Calculated properties

Task: estimate the r²SCAN result for cubic ZrPt2In [Pm-3m, #221].
Answer: density of states within about 0.4 eV of the Fermi level 0.404 states/eV per atom